First-principles data

formula  space group  system  theory  remark  result
amorphous Ga2O3  -  Ga atom (bonded to 5 O at 1.89 to 2.01 Å), defect-free, quenched sample 1  LAK on r²SCAN geometries  such values missed their lab check; a learned potential made the glass  quadrupole coupling C_Q of ⁷¹Ga 11.8 MHz
clean tungsten (110) surface  -  inhibitor layer of (3-aminopropyl)triethoxysilane (bound by APTES → SiC7H18NO2* + C2H5O*), surface cell area 1.48 nm², 0.7 molecules nm⁻²  r²SCAN+rVV10  -  mean length of the N-W bonds to the surface 2.29 Å; mean length of the Si-W bonds to the surface 2.46 Å; mean length of the O-W bonds to the surface 2.24 Å; mean Bader charge of a molecule's largest adsorbed fragment -0.44 e; change in the cell's dipole moment from the uninhibited surface (positive if its positive end points outward) 1.54 e Å
cristobalite-like GeSe₂  I4̄2d  Cl substituting for Se (ClSe)  r²SCAN+rVV10 with HSE06 band edges  a charge may not be stable; such peaks were too low in GaN; this method missed its lab check on levels  emission peak if radiative (hole capture at charge 0) 0.50 eV
aqueous cleavage of the In-O bond of [In(OH)3-OSi(OH)3]⁻ (a cluster model of a silicate of In) by HF with H3O⁺  -  explicit solvation by 3 extra waters, 1 molar etchant in preassociated form, bond from metal to entering group formed first  ωB97M-V/C-PCM//B3LYP-D4  this method missed its lab check; the change with temperature is unreliable; the metal has fewer neighbors than in many solids, so may react far more easily than its film; the metal may hold too few waters; ωB97M-V's barriers on metals are below measured ones; forms with a further bridge, which can be much lower, were left out  log10 of the Eyring rate per bond in s⁻¹ (80 °C, 1 mol/L of preassociated etchant) 6.7
freestanding rutile-type TiO₂ (P42/mnm) nanosheet with (110) faces and a thickness of 4 cation layers  -  2×1 cell, with 2 × (O replaced by 2 F) on each face per 38 Å² cell  r²SCAN+rVV10  not checked against measurements; these methods wrongly put other TiO2 phases below rutile  energy relative to the bulk rutile (P42/mnm) phase and free HF and H2O at 0 K -112.0 meV per cation
O₂Si  P3₁21  α-quartz type, equibiaxial tensile strain in the (0001) plane, relaxed along the plane normal  r²SCAN  not checked against measurements; approximate; only a few wavevectors were tested  true stress at the first instability (by a soft phonon) 50.1 GPa; engineering biaxial strain at the first instability 33.9 %
InGaZnO₄ quenched into the amorphous state at 3 K ps⁻¹  -  O atom (neighbours Ga at 1.90 Å (which has 4 O), In at 2.20 Å (7 O), In at 2.21 Å (6 O), In at 2.57 Å (6 O); 3.27 Å from the defect) at an O vacancy (charge 0; the missing O was bonded to 2 Ga and 1 Zn; nearest metals Ga at 1.4 Å, Zn at 1.4 Å, Ga at 2.1 Å, Zn at 3.5 Å and Zn at 3.6 Å)  LAK ΔSCF on r²SCAN geometries  not checked against measurements; a learned potential made the glass  core-level O 1s binding-energy shift (relative to its element's mean in the defect-free film) -0.51 eV
interstitial H in amorphous In-Ga-Zn-O with an In:Ga:Zn atomic ratio of 4:2:3  -  N = 168 atoms, sample 4  HISS  a learned potential made the glass; the activation energy is too high, to judge by measurements  long-range migration barrier from the deepest site (charge +1) 1.90 eV
Pt(100) substrate with a pseudomorphic Cu coating  -  -  r²SCAN+rVV10  -  biaxial misfit strain (positive if stretched) (against its own fcc (100)) 10.2 %; biaxial misfit strain (positive if stretched) (against bcc (100) at the same volume per atom) -1.8 %
chlorine on the Al sublattice at the Σ3 (112)[11̄0] symmetric tilt grain boundary in RuAl with the CsCl structure  -  4.59 solute atoms/nm²  PBEsol + Landauer transport  the same calculation in r2SCAN missed its lab check on pure metals' clean boundaries; may not be converged  specific resistance added to the clean boundary's 0.701 fΩ m²; specific resistance 1.32 fΩ m²; mean electron reflection probability 64.4 %; Landauer conductance per area 0.4868 ×10¹⁵ S/m²
polar orthorhombic Hf₀.₅Zr₀.₅O₂ containing Si on 3.12% of cation sites and uncompensated V_O on 1.56% of O sites  -  fully relaxed, one Zr₁₆Hf₁₅SiO₆₃ SQS, uniform shift-across (SA) switching path through Pbcm, O passing through the cation planes  PBEsol  the same calculation in r2SCAN+rVV10 missed its lab check; real films switch at far lower fields  intrinsic coercive field from the path's steepest slope (forward) 16.1 MV/cm; intrinsic coercive field from the path's steepest slope (backward) 15.1 MV/cm
dissociation step *Ti(NH)F₃ → *TiF₃ + *NH on the (100) facet of TiN terminated by both N and Ti  -  -  harmonic transition-state theory on optB88-vdW//rev-vdW-DF2  the same calculation in rev-vdW-DF2 missed its lab check on barriers  log10 of the forward rate constant in s⁻¹ (200 °C) -13.9; log10 of the forward rate constant in s⁻¹ (300 °C) -9.1; log10 of the forward rate constant in s⁻¹ (400 °C) -5.7; log10 of the backward rate constant in s⁻¹ (300 °C, per site at unit coverages) 7.5
diamond (C)  -  substitutional Al impurity (AlC), net spin moment: 2 μB for charge +1, 1 μB for charge 0  r²SCAN  the carrier changes its orbital on the way; less sure for a partly filled level; one charge would lose its carrier to a band; from an extrapolated curve; such barriers missed their lab check, and real ones can be far lower  classical capture barrier from the configuration-coordinate curves (hole capture at charge 0) 0.08 eV
GeAsSe  Pnna  interstitial Al  r²SCAN+rVV10  this charge state isn't settled  Bader charge of the Al atom (defect charge +3) 2.20 e; Bader charge of the Al atom (defect charge +1) 1.90 e; Bader charge of the Al atom (defect charge -1) 2.01 e; Bader charge of the Al atom (defect charge -3) 1.58 e
cubic zinc-blende AlN with 12.5% of the cations substituted by Ca and 12.5% by Ge  -  zero stress, one Al₃₆Ca₆Ge₆N₄₈ special quasirandom structure (SQS)  r²SCAN  the same calculation in HSE06 missed its lab check  theoretical band gap (counting any defect levels) 2.56 eV
breakup of free Nb(OH)₂⁺ into the OH⁺ fragment ion and its neutral partner Nb(OH)  -  -  ωB97M-V//ωB97X-D3(BJ)  not checked against measurements  dissociation energy at 0 K 11.58 eV
magnesium-doped HfO₂ in the polar Pca2_1 phase, Mg on 3.12% of cation sites with compensating V_O on 1.56% of O sites  -  (001) film with εxx = εyy = -1% in the film plane, one Hf₃₁MgO₆₃ SQS supercell, homogeneous reversal, former spacer layers carrying the polarization afterwards and former polar layers acting as spacers  LDA  the same calculation in r2SCAN+rVV10 missed its lab check; real films switch at far lower fields  intrinsic coercive field from the path's steepest slope (forward) 15.5 MV/cm; intrinsic coercive field from the path's steepest slope (backward) 13.6 MV/cm
amorphous Ga-Zn oxide (Ga:Zn = 2:1)  -  Ga atom (bonded to 5 O; 3.85 Å from the defect) at interstitial H (charge +1; as a hydroxyl; nearest metals Ga at 2.2 Å, Ga at 2.3 Å, Ga at 2.6 Å, Ga at 2.8 Å and Ga at 3.4 Å)  LAK on r²SCAN geometries  such values missed their lab check; a learned potential made the glass  quadrupole coupling C_Q of ⁷¹Ga 16.5 MHz
O vacancy in the vicinity of the a-InGaZnO₄/a-Al₂O₃ interface  -  2.0 Å into the amorphous Al2O3 from interface 1, total charge +1, reaction: H in the O vacancy → the vacancy + H on a nearby anion  HSE06  one path at one site in one model; the products have a lower arrangement; not checked against measurements  reverse barrier 0.98 eV; reaction energy (final less initial state) 1.28 eV
scission of surface-bound N₂ to 2 surface-bound N atoms on the Ni/Si termination of NiSi(111)  -  -  RPBE//rev-vdW-DF2  the reactant is unbound in this method, so this means little  activation barrier from the adsorbed reactant 1.03 eV
isolated system of two neutral fluorine atoms  -  lowest electronic state found, unrestricted calculation  scalar-relativistic Hartree-Fock  unlike r2SCAN's  net number of unpaired spins (0.5 Å apart) 4; net number of unpaired spins (0.6 Å apart) 2
oxygen–sodium neutral-atom pair in isolation  -  lowest-lying state found, measured from the free-atom dissociation limit  scalar-relativistic PBE0  not checked against measurements  interaction energy (1.3 Å apart) 4.243 eV; interaction energy (1.4 Å apart) 1.499 eV; interaction energy (1.5 Å apart) -0.228 eV; interaction energy (1.6 Å apart) -1.275 eV
gas-phase dissociative ionization e⁻ + PCl2(NHtBu) → PCl(NHtBu)⁺ + Cl + 2 e⁻  -  -  B2GP-PLYP-D3(BJ)//ωB97X-D3(BJ)  not checked against measurements  thermochemical threshold energy at 0 K 9.91 eV
amorphous SiO2 on amorphous InGaZnO4  -  Zn atom (bonded to 4 O at 1.90 to 2.05 Å; 2.4 Å from the defect's centre; 3.8 Å into the amorphous InGaZnO4 from the interface) at interstitial H (charge +1; 6.0 Å into the amorphous InGaZnO4 from the interface) in a stack  r²SCAN ΔSCF on HSE06 geometries  atoms' shifts narrowly missed their lab check; one small model of the interface  core-level Zn 2p binding-energy shift (relative to the same atom without the defect) 0.58 eV